Computed values

YPt2B2C (yttrium platinum borocarbide) in I4/mmm by PBEsol with the coupling to phonons → linear specific heat coefficient 13.47 mJ/(mol K²)